Calculated properties

non-crystalline In-Ga oxide of metal composition In:Ga = 1:2, 48 Ga atoms, defect-free, quenched sample 5
functional: r2SCAN with semicore states
remark: such values missed their lab check; a learned potential made the glass
mean size of the quadrupole coupling C_Q of ⁷¹Ga (over all): 17.2 MHz
mean size of the quadrupole coupling C_Q of ⁷¹Ga (over the 21 bonded to 4 O): 18.0 MHz
mean size of the quadrupole coupling C_Q of ⁷¹Ga (over the 27 bonded to 5 O): 16.5 MHz

amorphous mixed oxide of indium, gallium and zinc in the atomic proportions 2:1:3, 12 Ga atoms, defect-free, quenched sample 4
functional: r2SCAN with semicore states
remark: such values missed their lab check; a learned potential made the glass
mean size of the quadrupole coupling C_Q of ⁷¹Ga (over all): 16.3 MHz
mean size of the quadrupole coupling C_Q of ⁷¹Ga (over the 10 bonded to 4 O): 15.9 MHz